[GGA-PBEsol] triclinic NaAuPbTe2 in P-1, strontium-on-lead substitution (Sr_Pb), 1 out of 6: substitution energy = -2.7 eV
[HSE06 hybrid DFT] triclinic Au10Zn2Bi in P-1, aluminum-on-zinc substitution (Al_Zn) (site 1 of 2), 1 out of 4: substitution energy = -0.5 eV
[r2SCAN+SOC] orthorhombic La3ZnO6 in Cmc2_1, gallium-on-zinc substitution (Ga_Zn), 1 out of 4: substitution energy = -3.3 eV
[r2SCAN+SOC] triclinic Sc2Te3 in P-1, zirconium-on-scandium substitution (Zr_Sc) (site 2 of 5), 1 out of 16 (remark: doubtful: it includes the strain energy of another functional's geometry): substitution energy = 1.2 eV
[TM] triclinic Sn2SiGe3 in P1, phosphorus-on-germanium substitution (P_Ge) (site 3 of 6), 1 out of 12 (remark: doubtful: it includes the strain energy of another functional's geometry): substitution energy = 0.2 eV
[HSE06 hybrid DFT] tetragonal Cu2ZnSnSe4 in I-42m, manganese-on-copper substitution (Mn_Cu), 1 out of 8 (remark: doubtful: it includes the strain energy of another functional's geometry): substitution energy = -0.3 eV
[PET-OMat-S (machine-learned potential)] hexagonal Y2NiAs2 in P6_3/mmc, scandium-on-yttrium substitution (Sc_Y), 1 out of 12: substitution energy = 0.5 eV
[HSE06 hybrid DFT] triclinic NaTePO5 in P-1, nitrogen-on-oxygen substitution (N_O) (site 5 of 5), 1 out of 20: substitution energy = 4.8 eV
[PET-MAD-S 1.6 (machine-learned potential)] Sr6PtBi2 in P-62m, Hf substituting for Sr (11-fold site), 1 in 18: substitution energy = 2.8 eV
[r2SCAN+SOC] cubic Pt7Cu in Fm-3m, lead-on-copper substitution (Pb_Cu), 1 out of 4 (remark: doubtful): substitution energy = 0.5 eV
[PET-OMAD-S (machine-learned potential)] rhombohedral La8P3NS3 in R-3m, arsenic-on-phosphorus substitution (As_P), 1 out of 6: substitution energy = 0.0 eV
[HSE06 hybrid DFT] zinc-blende InN, phosphorus-on-indium substitution (P_In), 1 out of 16 (remark: doubtful: it includes the strain energy of another functional's geometry): substitution energy = 0.2 eV